Simulation summary

1. gas-phase dissociative ionization e⁻ + Ru(EtCp) → Ru + EtCp⁺ + 2 e⁻: r²SCAN-D4//ωB97X-D3(BJ) (remark: not checked against measurements; an atom's spin-orbit lowering may be too small; a ground state's spin is unsure) thermochemical threshold at 0 K 10.85 eV
2. gas-phase dissociation SiH2(thf)⁻ (in loosely held pieces) → SiH(thf) + H⁻, thf: tetrahydrofuran: ωB97M-V//ωB97X-D3(BJ) (remark: not checked against measurements) energy of dissociation at 0 K 2.93 eV
3. the gas-phase dissociation InMe2(NMe3) → InMe(NMe3) + CH3: PBE0-D3(BJ)//ωB97X-D3(BJ) (remark: not checked against measurements) bond cleavage energy at 0 K 1.28 eV
4. hexagonal wurtzite Al0.67Sc0.33N having Zn on 6.25% of its cation sites and compensating vacancies on 2.08% of its N sites, σ = 0, single SQS configuration, Al29Sc16Zn3N47: r2SCAN (remark: the same calculation in r2SCAN+rVV10 missed its lab check) thickness-mode electromechanical coupling coefficient kt² 19.9 %
5. hydroxylated monoclinic HfO2(-111), with 2.3 terminal OH and 2.3 bridging OH per nm², Hf atom (in C5H6HfO; bonded to O and 5 C, and to 3 O of the surface) of the adsorbed product of the step (O)2Hf(C5H5)(NMe2)* + H2O → (O)2Hf(C5H5)(OH)* + HNMe2 (earlier: HfCp(NMe2)3 binds at O-H and loses NMe2 as HNMe2, then the grafted group loses NMe2 as HNMe2 to another O-H), coverage 0.76 per nm²: PBEsol ΔSCF on r²SCAN+rVV10 geometries (remark: its lab check passed, but had no case like this; the product may have lower forms; less sure for a transition metal in a compound) Hf 4f7/2 core-level shift with respect to the substrate line -0.13 eV
6. proton bonded to O at the 180° domain wall on (010) in polar orthorhombic (Pca2₁) ZrO2, same tetragonal distortion in both domains, no polar-layer offset, q = +1, defect at nonpolar parent coordinates (0.25, 0.75, 0.25), 3-coordinate O site, 54 Å² of DW per defect, DW motion without O leaving its cation tetrahedron: PBEsol on r²SCAN+rVV10 geometries (remark: not checked against measurements) pristine-wall migration barrier for the same area of wall 0.098 eV
7. 0.25 ML O(hcp)/Ru(0001)-(2×2), As atom (bonded to 3 Ru of the surface) of reacted AsH3 (split into As (on Ru) and 3 × H (on Ru)), at a coverage of 0.99/nm²: r²SCAN on r²SCAN+rVV10 geometries (remark: other products may be lower) Bader charge on As in the ground state 0.17 e, Bader charge of As with the core hole (hole charge included) -0.14 e, Bader electrons gained by the adsorbate upon core-hole creation (overestimates the charge transfer) 1.32
8. gas-phase association complex of MoCl5 and B(OH)(OSiH3)2 preceding formation of Mo(OB(OSiH3)2)Cl4 with loss of HCl, doublet; second reactant: a molecular model of boron's hydroxyl; surface modeled: silica: ωB97X-D3(BJ) entropy relative to the separated reactants at 298 K and 1 bar -178.1 J/(mol K), sum of Hirshfeld charges on the atoms of the first reactant -0.10 e, excess of spin-up over spin-down electrons on the first reactant's atoms 0.98
9. amorphous In-Ga-O with In:Ga = 1:1, O atom (bonded to 1 In and 2 Ga; 3.05 Å from the defect) (the lower in coupling of 2 such) at an O vacancy (charge +2; the missing O was bonded to 1 In and 2 Ga; nearest metals In at 2.1 Å, Ga at 2.2 Å, Ga at 2.3 Å, Ga at 2.7 Å and Ga at 3.2 Å): HSE06 on r²SCAN geometries (remark: such values missed their lab check; a learned potential made the glass; includes a lasting rearrangement of the glass) electric quadrupole coupling constant C_Q of the O-17 nucleus 4.84 MHz
10. the reaction SiH3* → SiH2* + H* on Sc/Si-terminated ScSi(010) (axes c < a < b): optB88-vdW//rev-vdW-DF2 (remark: the same calculation in rev-vdW-DF2 missed its lab check) Ea from the adsorbed reactant 0.31 eV
11. reaction PdI2(g) + e⁻ → PdI⁺(g) + I(g) + 2e⁻: ωB97M-V//ωB97X-D3(BJ) (remark: not checked against measurements; unsure, as CCSD(T) disagrees; includes a large, rough spin-orbit shift; a ground state's spin is unsure) thermochemical threshold at 0 K 9.97 eV
12. Σ5 (110)/(7-10)[001] asymmetric tilt boundary in an fcc Rh bicrystal: RPBE (remark: the same calculation in r2SCAN missed its lab check) specific grain boundary energy 1.444 J/m2
13. clean (100) surface of TiN, intact adsorbed CF3COOH, at a coverage of 0.86/nm²: r²SCAN on r²SCAN+rVV10 geometries (remark: at best metastable, as a reacted form is lower) work function of the adsorbate-covered surface 3.13 eV
14. amorphous Ga-Zn-O with Ga:Zn = 1:2, Zn atom (bonded to 4 O; 2.89 Å from the defect) at interstitial H (charge +1; as a hydroxyl; nearest metals Zn at 2.5 Å, Zn at 2.5 Å, Zn at 2.7 Å, Zn at 2.9 Å and Zn at 3.2 Å): HSE06 on r²SCAN geometries (remark: such values missed their lab check; a learned potential made the glass; includes a lasting rearrangement of the glass) ⁶⁷Zn C_Q 33.7 MHz
15. second reaction intermediate (IM2) in the aqueous-phase Si–Ge scission of the SiGe model cluster Si(OH)3-GeH3 by HF, 3 further explicit waters, etchant at 1 mol/L, associative path; at this point: with the bond broken and a new group on the center: B3LYP-D4/C-PCM Si–Ge(leaving group) distance 4.297 angstrom, length of the new Si-F bond 1.607 angstrom, angle θ between the newly formed bond and the bond to the leaving group (LG) 151 °
16. hydroxylated α-Al2O3(0001), with 15.3 bridging OH per nm², adsorbed product of the step O-H* + HfCl4 → O-HfCl3* + HCl, coverage 0.73 per nm²: r²SCAN on r²SCAN+rVV10 geometries (remark: the product may have lower forms) ΔE_vac relative to the adsorbate-free surface 1.55 eV